Within HSE06-D3(BJ)//r2SCAN+rVV10, the etch step (*Ge)2(*SiF)SiF + HF(g) → (*Ge)(*SiF)SiF2 + *GeH (HF breaking the Si-Ge back bond; Ge in place of two of the site's Si neighbours) on (2×1) Si(100) with one fluorine atom chemisorbed on each atom of the surface dimers (computational cell spanning 1.18 nm² in the surface plane) (remark: not checked against measurements) is found to have an adsorption energy before reaction (negative if bound) of -0.31 eV and a reaction energy (from the separated reactants to the product) of -0.45 eV. The reaction O-AlMe(OiPr)* + O → O-Al(OiPr)(CH2)* + OH (hydrogen abstraction by a radical; following O-H* + AlMe2(OiPr) → O-AlMe(OiPr)* + CH4; the grafted Al is bonded to one O and one OH of the surface) on SiO2(101) surface (α-cristobalite) bearing 4.9 OH/nm² as single silanols (cell cross-section 1.63 nm² parallel to the surface) was studied in rev-vdW-DF2//r2SCAN+rVV10 (remark: not checked against measurements), where its adsorption energy before reaction (negative if bound) equals -0.20 eV, its reaction energy (from the separated reactants to the separated products) equals -0.20 eV, its reaction energy (from the separated reactants to the adsorbed products, before desorption) equals -0.46 eV and its desorption energy of the gaseous product equals 0.26 eV. Within HSE06-D3(BJ)//r2SCAN+rVV10 with a CCSD(T) cluster correction, the etch step (*N)3Si(NH2) + HF(g) → (*N)3SiF + NH3(g) (HF replacing NH2, with a neighbouring group of the surface as the proton's relay) on β-phase Si3N4 (10-10) surface functionalized with NH2 at 4.5 groups/nm² and NH at 4.5 groups/nm² (computational cell spanning 1.32 nm² in the surface plane) (remark: not checked against measurements) is found to have an adsorption energy before reaction (negative if bound) of -0.70 eV, a reaction energy (from the separated reactants to the separated products) of -1.05 eV, a reaction energy (from the separated reactants to the adsorbed products, before desorption) of -1.42 eV and a desorption energy of the gaseous product of 0.37 eV. Within RPBE//r2SCAN+rVV10, the reaction Si2H6(g) → Si2H5* + H* (dissociative adsorption) at the two atoms of one dimer (bare Ge and bare Ge) on clean Si(001)-2×1 capped by two atomic layers of Ge (cell cross-section 2.36 nm² parallel to the surface) (remark: not checked against measurements) is found to have an adsorption energy before reaction (negative if bound) of 0.23 eV and a reaction energy (from the separated reactants to the product) of -0.66 eV. The ligand transfer O* + NbCl5 → O-NbCl4* + Cl*, which hands Cl to a top Hf atom (originally bonded to 5 O) on amorphous HfO2 at zero adsorbate coverage (simulation cell with a 1.19 nm² cross-section parallel to the surface) was studied in ωB97M-V//r2SCAN+rVV10 (remark: not checked against measurements; one patch of a glass that a learned potential made), where its adsorption energy before reaction (negative if bound) equals -3.58 eV and its reaction energy (from the separated reactants to the product) equals -3.63 eV. Within RPBE//r2SCAN+rVV10, the reaction Mg(C5H5)2(g) → MgC5H5* + C5H5* (dissociative adsorption; MgC5H5 goes to the In atom and C5H5 to the P atom) at two top atoms that surface each other across a trough (bare In and bare P) on clean (110) face of InP (cell cross-section 1.47 nm² parallel to the surface) (remark: not checked against measurements) is found to have an adsorption energy before reaction (negative if bound) of 0.22 eV and a reaction energy (from the separated reactants to the product) of 1.66 eV. The ligand transfer F* + GeCl4 → Cl* + GeFCl3, which hands Cl to a top Zn atom (originally bonded to 4 F and 1 O) on fluorinated (10-10) facet of wurtzite-phase ZnO carrying 11.9 F per square nanometre (simulation cell with a 1.34 nm² cross-section parallel to the surface) was studied in r2SCAN+rVV10 (remark: not checked against measurements; the surface is metastable, as it has a lower form), where its adsorption energy before reaction (negative if bound) equals -0.57 eV, its reaction energy (from the separated reactants to the separated products) equals -0.47 eV, its reaction energy (from the separated reactants to the adsorbed products, before desorption) equals -0.97 eV and its desorption energy of the gaseous product equals 0.51 eV. The ligand transfer O* + NbF5 → O-NbF4* + F*, which hands F to a top In atom (originally bonded to 5 O) on bare bixbyite In2O3(111) surface (simulation cell with a 1.78 nm² cross-section parallel to the surface) was studied in RPBE//r2SCAN+rVV10 (remark: not checked against measurements), where its adsorption energy before reaction (negative if bound) equals -0.97 eV, its reaction energy (from the separated reactants to the product) equals -0.84 eV and its reaction energy (from the separated reactants to the product, at the best site found) equals -0.64 eV. The reaction SiCl2(g) + Cl* → SiCl3* (insertion in a surface bond) at a surface Si atom on chlorine-passivated silicon (001) 2×1 surface with one buried C atom just under the reaction site (cell cross-section 2.36 nm² parallel to the surface) was studied in RPBE//r2SCAN+rVV10 (remark: not checked against measurements), where its adsorption energy before reaction (negative if bound) equals 0.17 eV and its reaction energy (from the separated reactants to the product) equals -0.02 eV. The etch step HBr(g) → Br (on 2 Mo) + H (on 1 N) (HBr splitting its H-Br bond, starting over Mo and N) on clean β-Mo2N(001) (simulation cell with a 1.44 nm² cross-section parallel to the surface) was studied in RPBE//r2SCAN+rVV10 (remark: not checked against measurements; its electronic state is in doubt; r2SCAN+rVV10's magnetism here may be an artefact; the surface is metastable, as it has a lower form), where its adsorption energy before reaction (negative if bound) equals 0.07 eV and its reaction energy (from the separated reactants to the product) equals -1.19 eV. The reaction Si2H6(g) + Cl* → SiH3* + SiH3Cl(g) (exchange with a surface group; the two bonds swap partners) at a surface Ge atom on Cl-covered Ge(111) (cell cross-section 1.25 nm² parallel to the surface) was studied in HSE06-D3(BJ)//r2SCAN+rVV10 (remark: not checked against measurements), where its adsorption energy before reaction (negative if bound) equals -0.25 eV and its reaction energy (from the separated reactants to the separated products) equals -0.81 eV.